First-principles data

SnZnS2 (#123) was studied in GGA-PBEsol, where its formation energy equals -0.39 eV per atom.
Within rev-vdW-DF2, SnGeSTe (#160) is found to have a formation energy of -0.31 eV per atom.
Within MACE-MPA-0 (machine-learned potential), Al3GaSe6 (R3) is found to have a formation energy of -0.67 eV per atom.
N-melilite La2Si3N4O3 was studied in MACE-MPA-0 (machine-learned potential), where its formation energy equals -2.21 eV per atom.
NaLiB2O4 (#82) (I-4 order with 33% unlike pairs) was studied in LAK (remark: doubtful: it includes the strain energy of another functional's geometry), where its formation energy equals -2.46 eV per atom.
Au3Ag3Sb2 (#25) was studied in GGA-PBE (remark: doubtful: it includes the strain energy of another functional's geometry), where its formation energy equals 0.12 eV per atom.
TaGe (F-43m) was studied in PBEsol+SOC, where its formation energy equals 1.10 eV per atom.
Within revTPSS, NbWMoSi6 (Fmm2) (remark: doubtful: it includes the strain energy of another functional's geometry) is found to have a formation energy of -0.59 eV per atom.
EuCoC4 (#55) was studied in PBE+U, where its formation energy equals 0.67 eV per atom.
Within PET-MAD-S 1.6+D3(BJ) (machine-learned potential), Na4SrSe2F2 (#123) is found to have a formation energy of -1.99 eV per atom.
Within GGA-PBEsol, Sc2YAlO6 (#187) is found to have a formation energy of -3.29 eV per atom.
Hf2Li (I4/mmm) was studied in GGA-PBEsol, where its formation energy equals 0.16 eV per atom.
beta-Sn3N4 (#176) was studied in GGA-PBE, where its formation energy equals 0.35 eV per atom.
BaSrMg4As4 (P-3m1) was studied in GGA-PBE, where its formation energy equals -0.96 eV per atom.
Within SevenNet-0 (machine-learned potential), WMoSi4 (#3) is found to have a formation energy of -0.45 eV per atom.
SnGeBi2Te5 (#160) was studied in rev-vdW-DF2, where its formation energy equals -0.19 eV per atom.